First-principles data

compound	case	method	remark	titanium 2p3/2 electron binding energy below the Fermi level after calibration against a single experimental peak [eV]
bare (100) face of TiN	surface Ti atom (bonded to 5 N, and to N of the adsorbate; 0.1 Å below the adsorbate-free surface's top heavy atom) beside intact adsorbed HNMe2, surface concentration Γ = 0.86 nm⁻²	PBEsol ΔSCF on r2SCAN+rVV10 geometries	its lab check passed, but had no case like this; its calibration, in a metal, may not carry over	454.88